Calculations on an O atom (bonded to 3 In and 1 Zn; 2.76 Å from the defect) at an O vacancy (charge 0; the missing O was bonded to 1 In and 3 Zn; nearest metals In at 1.5 Å, Zn at 2.0 Å, Zn at 2.1 Å, Zn at 2.2 Å and Ga at 3.9 Å) in amorphous InGaZnO4 (a-InGaZnO4) with HSE06 on r2SCAN geometries (remark: such values missed their lab check; a learned potential made the glass) yield a C_Q (e²qQ/h) of ¹⁷O of 2.50 MHz.

With transition-state theory on optB88-vdW//r2SCAN+rVV10, we obtain for HfI4 adsorbed on a full inhibitor layer of butylphosphonic acid (bound by BuPO3H2 + OH* → PC4H10O3* + H2O; 3.4 per nm²), less one molecule per cell, on amorphous SiO2 with 4.1 OH per nm² (1.45 nm² cell) (remark: not checked against measurements; one patch of a glass that a learned potential made; the slab has a lower form; with estimated vibrations) an Arrhenius desorption activation energy of the intact molecule at 250 °C of 2.34 eV, a 150 °C rate constant for desorption as the intact molecule, as log10(k/s⁻¹) of -10.0, a 250 °C rate constant for desorption as the intact molecule, as log10(k/s⁻¹) of -4.7 and a 350 °C rate constant for desorption as the intact molecule, as log10(k/s⁻¹) of -1.0.

Calculations on a free-standing (101) film of 6 cation layers cut from polar orthorhombic (Pmn21) HfO2 (indexed on a 3.4 × 5.1 × 3.8 Å cell, with 1 × (F⁻ added on the positive face and O replaced by F on the negative face) per 26 Å² cell) with r2SCAN+rVV10 (remark: not checked against measurements; it may have no barrier to the lower form; only metastable; the k-mesh can miss a band edge) yield an E_vac − E_CBM(bulk) at the positive polar face of 2.70 eV and an electron affinity (EA) based on the bulk conduction band edge, on the face with negative polarisation charge of 2.68 eV.